Crystal  System  Theory  Remark  Free-surface segregation energy from an interstitial site in bulk TiSi2 (negative if bound) (solute on the TiSi2 fracture surface) [eV]
interstitial O at the coincidence interface of C54 TiSi2(001) with two sheets of graphene  one solute atom per 0.59 nm², matched at 1:4 surface cells, rotated by 0.1°, graphene strained by -2.8% and -3.4%, with a the shortest axis and c the longest  r2SCAN+rVV10  not checked against measurements; an idealized interface, with no sites tried inside the graphene  -2.98